Calculated properties

Formula; Case; Functional; Remark; Result
a-In-Zn-O (cation ratio In:Zn = 5:1); "O atom (bonded to 3 In and 1 Zn; 2.11 Å from the defect) at interstitial H (charge +1; as a hydroxyl; nearest metals Zn at 2.3 Å, Zn at 2.3 Å, In at 2.5 Å, In at 2.6 Å and In at 2.7 Å)"; LAK on r2SCAN geometries; "such values missed their lab check; a learned potential made the glass"; ¹⁷O quadrupolar coupling constant C_Q 1.84 MHz
amorphous In-Ga-Zn oxide (In:Ga:Zn = 5:1:3); "Zn atom (bonded to 5 O; to 4 O without the defect; 2.56 Å from the defect) at interstitial H (charge +1; as a hydroxyl; nearest metals Zn at 2.6 Å, In at 2.6 Å, In at 2.7 Å, In at 2.7 Å and In at 2.8 Å)"; r2SCAN meta-GGA; "not checked against measurements; a learned potential made the glass; without the cell's charged background, about 0.2 eV higher per unit of positive charge; with the core hole its sign may differ"; "Zn 1s binding energy shift in the initial-state approximation, relative to the Zn mean in the pristine film 0.28 eV; Zn 1s binding energy shift without final-state effects, relative to the same atom in the absence of the defect 0.07 eV"
amorphous In-Ga-Zn-O (In:Ga:Zn = 1:3:6); "Ga atom (bonded to 4 O; 3.06 Å from the defect) at an O vacancy holding two H (charge +2; as one H on metal and a hydroxyl; the missing O was bonded to 1 Ga and 3 Zn; nearest metals Ga at 1.6 Å, Zn at 2.1 Å, Zn at 2.1 Å, Zn at 2.6 Å and In at 3.4 Å)"; r2SCAN meta-GGA; "not checked against measurements; a learned potential made the glass; without the cell's charged background, about 0.2 eV higher per unit of positive charge; with the core hole its sign may differ"; "Ga 1s binding energy shift in the initial-state approximation, relative to the Ga mean in the pristine film 0.24 eV; Ga 1s binding energy shift without final-state effects, relative to the same atom in the absence of the defect 0.21 eV"
Nb_4 on clean Ta-terminated θ-TaN(0001); before reaction with the surface; r2SCAN+rVV10; "this method missed its lab check; the slab's magnetism may be an artefact"; total energy difference, heaped or upright configuration minus flat-lying configuration 1.31 eV